Computed values

Formula & Case & Method & Remark & Mean Born effective charge Z*$_{aa}$ of Na [e] & Average Born effective charge of Na along the b axis [e] & Mean Z*$_{cc}$(Na) [e] & Mean Born effective charge Z*$_{aa}$ of Ta [e] & Average Born effective charge of Ta along the b axis [e] & Mean Z*$_{cc}$(Ta) [e] \\
\hline
perovskite-structured NaTaO$_{3}$ & film orientation (001), biaxial strain -2%, space group Pnma (No. 62), pseudocubic frame with a ≤ b & PBEsol on r²SCAN+rVV10 geometries & not checked against measurements & 1.06 & 1.06 & 1.07 & 8.25 & 8.25 & 8.25 \\